Q: What does HSE06 on r2SCAN geometries give for a Ga atom (bonded to 4 O; 3.41 Å from the defect) at interstitial H (charge -1; as a hydroxyl; nearest metals Zn at 2.5 Å, Ga at 2.8 Å, In at 2.9 Å, Zn at 3.0 Å and Ga at 3.1 Å) in amorphous phase of InGaZnO4 (270 K/ps quench) (remark: such values missed their lab check; a learned potential made the glass; metals trap two of the electrons, and in HSE06 such forms are almost never as stable as charge +1; includes a lasting rearrangement of the glass)?
A: The quadrupole interaction constant C_Q of the ⁷¹Ga nucleus is 28.5 MHz.